First-principles data

At the r²SCAN level, an O atom (bonded to 1 In, 1 Ga and 1 Zn; 3.08 Å from the defect) at interstitial H (charge +1; as a hydroxyl; nearest metals Ga at 2.4 Å, In at 2.7 Å, Ga at 2.8 Å, Zn at 2.9 Å and Ga at 2.9 Å) in InGaZnO4 (amorphous, low density, 5.53 g/cm³) (remark: such values missed their lab check; a learned potential made the glass) shows a ¹⁷O C_Q of 5.10 MHz and a η_Q of 0.46.